Calculated properties

| crystal | symmetry | case | functional | remark | energy of formation [eV] |
|---|---|---|---|---|---|
| Ge4S2TeSe | Pm | neutral Ge-on-Se antisite, 32-atom cell, from the pure elements | DFT-LDA | doubtful: it includes the strain energy of another functional's geometry | 2.10 |
| Sc8InGaAl2N12 | P-1 | neutral Sc vacancy (site 1 of 4), 24-atom cell, from the pure elements | r2SCAN meta-GGA | - | 9.70 |
| ordered Sn0.75Ge0.25O2 | Pmmm | neutral V_Sn (site 1 of 3), 24-atom supercell, referenced to the pure elements | r2SCAN meta-GGA | doubtful: it includes the strain energy of another functional's geometry | 12.62 |
| Al2As3B | P3m1 | neutral V_Al (site 1 of 2), 24-atom supercell, referenced to the pure elements | revPBE | doubtful: it includes the strain energy of another functional's geometry | 2.15 |
| manganese diboride (MnB2) | P6/mmm | neutral V_B, boron-rich, 24 atoms/cell | DFT (PBE) | doubtful: it includes the strain energy of another functional's geometry | 0.50 |
| HfN3TiZr | I4mm | neutral V_Zr, 30-atom supercell, referenced to the pure elements | PET-MAD-S 1.6 (machine-learned potential) | - | 2.77 |
| HfTaTe4 | P-3m1 | neutral V_Ta, 24-atom supercell, referenced to the pure elements | PBE+D3(BJ) | - | 1.76 |
| CGeSi2 | P-4m2 | neutral Li_i, 32-atom supercell, referenced to the pure elements | revPBE+D3(BJ) | doubtful: it includes the strain energy of another functional's geometry | 0.20 |
| rock-salt zirconium nitride | Fm-3m | neutral V_Zr, nitrogen-rich, 32 atoms/cell | DFT (PBE) | doubtful | -0.54 |
| GeSi5 | Imm2 | neutral Si_i, silicon-rich, 30 atoms/cell | rev-vdW-DF2 | doubtful: it includes the strain energy of another functional's geometry | 3.88 |
| ordered Sn0.5Ge0.5O2 | I41md | neutral V_O (next to 1 Ge and 2 Sn), 36-atom supercell, referenced to the pure elements | DFT (PBE) | - | 3.71 |
| chalcopyrite copper gallium sulfide | - | neutral Cu_i, 32-atom supercell, referenced to the pure elements | DFT (PBEsol) | - | 2.37 |